[the study of doping limits (r2SCAN, against HSE06's band edges)] La2Bi4Sn6O21 [Fdd2]: p-type Fermi-level pinning energy above the valence-band maximum = 1.55 eV, n-type doping limit below the CBM = 1.20 eV